{"formula": "TiTa6Ru2", "sg": "C2/m, No. 12", "xc": "r2SCAN", "modulus of rigidity [GPa]": 89.6, "Young's modulus E [GPa]": 237, "transverse contraction ratio": 0.32, "density ρ [g/cm^3]": 14.7, "bulk modulus of elasticity [GPa]": 220, "Ranganathan–Ostoja-Starzewski anisotropy index": 0.02}
{"formula": "Zr2AuAl2", "sg": "P4/mbm", "xc": "r2SCAN", "modulus of rigidity [GPa]": 85.4, "Young's modulus E [GPa]": 209, "transverse contraction ratio": 0.23, "density ρ [g/cm^3]": 7.66, "bulk modulus of elasticity [GPa]": 126, "Ranganathan–Ostoja-Starzewski anisotropy index": 0.27}